* Mg2Pt5In [Pbam]: r2SCAN meta-GGA 400–700 nm absorption cross section per volume of a sphere in water in the small-particle limit 14 μm²/μm³, 700–1350 nm absorption cross section per volume of a sphere in water in the small-particle limit 3.2 μm²/μm³
* Ni3Cu2Al2 [C2/m]: r2SCAN meta-GGA 400–700 nm absorption cross section per volume of a sphere in water in the small-particle limit 22 μm²/μm³, 700–1350 nm absorption cross section per volume of a sphere in water in the small-particle limit 4.4 μm²/μm³
* Ba2AgAl4Si3 [P-4m2]: r2SCAN meta-GGA 400–700 nm absorption cross section per volume of a sphere in water in the small-particle limit 13 μm²/μm³, 700–1350 nm absorption cross section per volume of a sphere in water in the small-particle limit 5.1 μm²/μm³
* Sr2NiCuN [P4/mmm]: r2SCAN meta-GGA 400–700 nm absorption cross section per volume of a sphere in water in the small-particle limit 26 μm²/μm³, 700–1350 nm absorption cross section per volume of a sphere in water in the small-particle limit 8.1 μm²/μm³
* ScPd2Cu [Fm-3m]: r2SCAN meta-GGA 400–700 nm absorption cross section per volume of a sphere in water in the small-particle limit 17 μm²/μm³, 700–1350 nm absorption cross section per volume of a sphere in water in the small-particle limit 9.2 μm²/μm³
* Pd3Sb [Pmmn]: r2SCAN meta-GGA 400–700 nm absorption cross section per volume of a sphere in water in the small-particle limit 21 μm²/μm³, 700–1350 nm absorption cross section per volume of a sphere in water in the small-particle limit 6.0 μm²/μm³
* Co2ZrGe [Fm-3m]: r2SCAN meta-GGA 400–700 nm absorption cross section per volume of a sphere in water in the small-particle limit 6.4 μm²/μm³, 700–1350 nm absorption cross section per volume of a sphere in water in the small-particle limit 2.5 μm²/μm³
* FeNi2 [Immm]: r2SCAN meta-GGA 400–700 nm absorption cross section per volume of a sphere in water in the small-particle limit 12 μm²/μm³, 700–1350 nm absorption cross section per volume of a sphere in water in the small-particle limit 4.3 μm²/μm³
* Y6SbAs2P3 [C2/m]: r2SCAN meta-GGA 400–700 nm absorption cross section per volume of a sphere in water in the small-particle limit 12 μm²/μm³, 700–1350 nm absorption cross section per volume of a sphere in water in the small-particle limit 4.4 μm²/μm³
* Ag3Br2Cl2 [P-1]: r²SCAN+rVV10 400–700 nm absorption cross section per volume of a sphere in water in the small-particle limit 4.3 μm²/μm³, 700–1350 nm absorption cross section per volume of a sphere in water in the small-particle limit 28 μm²/μm³
* Zn2Ga2Sn [I4/mmm]: r2SCAN meta-GGA 400–700 nm absorption cross section per volume of a sphere in water in the small-particle limit 4.3 μm²/μm³, 700–1350 nm absorption cross section per volume of a sphere in water in the small-particle limit 1.4 μm²/μm³
* ZrTa5Mo6 [Immm]: r2SCAN meta-GGA 400–700 nm absorption cross section per volume of a sphere in water in the small-particle limit 14 μm²/μm³, 700–1350 nm absorption cross section per volume of a sphere in water in the small-particle limit 4.0 μm²/μm³